Calculated properties

optB88-vdW//rev-vdW-DF2 predicts that Mo(CO)5 adsorbed on Mo(111) (remark: the same calculation in rev-vdW-DF2 missed its lab check; some starts fell apart, so it may be short-lived) has a formation energy (against Mo(s), CH4(g), H2O(g) and H2(g)) of 4.94 eV.
rev-vdW-DF2 gives SiH2CH3* → CH3* + SiH2* on Si-terminated TaSi2(10-12) (remark: not checked against measurements) a reaction energy (each species adsorbed separately) of 0.00 eV.
rev-vdW-DF2//r²SCAN+rVV10 gives acetone adsorbed on hydroxylated anatase TiO2(001), with 4.7 terminal OH per nm² (adsorbed as the whole molecule, 0.78 per square nanometre) (remark: not checked against measurements; the real surface's reconstruction is left out; at best metastable, as a reacted form is lower in r2SCAN+rVV10) an adsorption energy (negative if bound) of -0.71 eV.
r²SCAN with half a core hole gives an O atom (neighbours Ga at 1.99 Å (which has 5 O), In at 2.12 Å (6 O), In at 2.19 Å (6 O), In at 2.19 Å (6 O)) in glassy InGaZnO4 (quenched sample no. 6, free of defects, convolved with a 1 eV broadening function, energies calibrated on the observed peak of ZnO) (remark: not checked against measurements; a learned potential made the glass) a peak cross-section of the O K-edge absorption (1st of 3 peaks) of 1.20 Mb, a peak cross-section of the O K-edge absorption (2nd of 3 peaks) of 0.92 Mb and a peak cross-section of the O K-edge absorption (3rd of 3 peaks) of 0.94 Mb.
RPBE//rev-vdW-DF2 predicts that a layer of adsorbed Al(CH3) on aluminum-terminated Al3Ti (110) (lateral cell area: 1.4 nm²) (remark: not checked against measurements) has a mean formation energy per adsorbate (0.7 per nm², against Al(s), CH4(g) and H2(g)) of 0.24 eV, a mean formation energy per adsorbate (2.9 per nm², against Al(s), CH4(g) and H2(g)) of 0.34 eV, a mean formation energy per adsorbate (4.3 per nm², against Al(s), CH4(g) and H2(g)) of 0.41 eV, a mean formation energy per adsorbate (5.7 per nm², against Al(s), CH4(g) and H2(g)) of 0.45 eV, a mean formation energy per adsorbate (8.6 per nm², against Al(s), CH4(g) and H2(g)) of 0.65 eV and a mean formation energy per adsorbate (10.0 per nm², against Al(s), CH4(g) and H2(g)) of 0.87 eV.
r2SCAN gives defect complex V_O + 2 H near the heterointerface of an amorphous HfO2 film on amorphous InGaZn4O7 (at a depth of 2.7 Å in amorphous InGaZn4O7 from interface 1) (remark: one site in one model; includes a wider rearrangement of the stack; a lower structure may be missing; the passivant doesn't stay bonded at the defect; not checked against measurements) a binding energy (positive if bound) relative to 2 free H atoms (Fermi level at the VBM of amorphous InGaZn4O7) of 9.00 eV, a binding energy (positive if bound) relative to 2 free H atoms (Fermi level at mid-gap of amorphous InGaZn4O7) of 7.68 eV and a binding energy (positive if bound) relative to 2 free H atoms (Fermi level at the CBM of amorphous InGaZn4O7) of 6.35 eV.
B2GP-PLYP-D3(BJ)//ωB97X-D3(BJ) gives gaseous Ti(OEt)2⁻ (doublet, anion of: diethoxotitanium) (remark: spin-contaminated) an electronic energy of the quartet relative to the doublet of 0.66 eV.
ωB97M-V//r²SCAN+rVV10 predicts that adsorbed CH4 on clean Cu2O(111) (adsorbed as the whole molecule, 0.81 per square nanometre) (remark: distant slab atoms move, so it may depend on the cell's size; the surface is metastable, as it has a lower form) has an adsorption energy (negative if bound) of -0.43 eV.
ωB97X-D3(BJ) gives the transition state of the gas-phase reaction Si(OCH3)3(CH2CH2CH3) + cyclo[OSiH2OSiH2OSiH2] → Si(OCH3)2(CH2CH2CH3)(OSiH2OSiH2OSiH2OCH3) (singlet path, step 2 of 2; second reactant: a molecular model of a siloxane ring of three Si; surface modeled: silica) a Si-O distance (longer bond that the reaction forms) of 1.84 Å and a Si-O Mayer bond order (longer bond that the reaction forms) of 0.64.
scalar-relativistic r²SCAN predicts that an isolated neutral Br–Nb atom pair (energetically lowest electronic state obtained) has an energy of the next electron configuration found above the lowest (0.45 Å apart) of 0.06 eV, an energy of the next electron configuration found above the lowest (0.5 Å apart) of 0.41 eV, an energy of the next electron configuration found above the lowest (0.6 Å apart) of 0.48 eV, an energy of the next electron configuration found above the lowest (0.7 Å apart) of 0.65 eV, an energy of the next electron configuration found above the lowest (0.8 Å apart) of 0.37 eV and an energy of the next electron configuration found above the lowest (0.9 Å apart) of 0.11 eV.
PBEsol + non-self-consistent spin-orbit coupling on rescaled r²SCAN geometries gives a freestanding (111) thin film (t = 0.67 nm) of Ir (Fm-3m) (slab of 3 atomic layers, ordered N adlayer (7.8 atoms/nm²) on the top surface, 300 K, transport along [1-21]) (remark: not checked against measurements) a ballistic conductance per width of 10.9 G₀/nm, a ballistic conductance per cross-sectional area of 1.27 ×10¹⁵ S/m², a ratio to the bulk's ballistic conductance per area of 0.662, a ratio to the bulk's conductivity (at the same constant relaxation time) of 0.397 and a ratio to the clean film's ballistic conductance (along the same crystal direction) of 0.643.
optB86b-vdW on r²SCAN geometries predicts that Ru diffusion via vacancies in Nb2N (P-31m) (substituting for Nb, as a complex with a vacant Nb site) (remark: the same calculation in r2SCAN missed its lab check; a structure wasn't relaxed in its final electronic state) has an activation energy of diffusion at a fixed vacancy concentration of 2.47 eV.
r²SCAN+rVV10 predicts that polar orthorhombic Hf0.5Zr0.5O2 (space group Pca2_1) with 6.25% of the cations replaced by Sc and 6.25% by Ta (fully relaxed, one Hf14Zr14Sc2Ta2O64 SQS, uniform switching through the tetragonal P4_2/nmc structure) (remark: not checked against measurements) has a switching barrier of 63.5 meV per formula unit, an energy of the reversed state relative to the start, with the dopants left in place of -1.2 meV per formula unit and a spontaneous polarization (half the charge switched along c) of 54.0 μC/cm².
r2SCAN gives monoclinic Hf0.5Zr0.5O2 (P21/c) alloyed with Y and Ta at 6.25% and 6.25% of the metal sites, respectively (stress-free, Hf14Zr14Y2Ta2O64 SQS supercell, one configuration) (remark: not checked against measurements) a shortest edge of the pseudocubic cell of 5.143 Å, a middle edge of the pseudocubic cell of 5.209 Å and a longest edge of the pseudocubic cell of 5.321 Å.
LAK on r²SCAN geometries predicts that a Zn atom (neighbours O at 1.89, 1.92, 2.10, 2.23 and 2.31 Å; nearest metal Ga at 2.78 Å; 6.88 Å from the defect) at an O vacancy holding one H (charge 0; as H on metal; the missing O was bonded to 2 Ga and 1 Zn; nearest metals Zn at 1.6 Å, Ga at 1.8 Å, Zn at 3.0 Å, Ga at 3.0 Å and Zn at 3.4 Å) in amorphous gallium-zinc oxide (1:2 Ga:Zn) (remark: a learned potential made the glass; this form is never the stable one in HSE06) has a net s spin on the atom (in its PAW sphere) of -0.002 electrons, a net p spin on the atom (in its PAW sphere) of -0.001 electrons and a net d spin on the atom (in its PAW sphere) of 0.001 electrons.
r²SCAN+rVV10 gives the TiN(100) surface carrying 22.4 adsorbed oxygen atoms per nm², with no adsorbates beforehand (A = 0.71 nm² per surface cell) (remark: a rebuilt layer, which a real surface needn't reach; from a provisional projection; the slab may be too thin) a mean O-Ti ICOHP (added O bonded to 2 Ti, with at least one of those over 0.6 Å above it) of -6.36 eV and a mean O-Ti bond order ICOBI (added O bonded to 2 Ti, with at least one of those over 0.6 Å above it) of 1.02.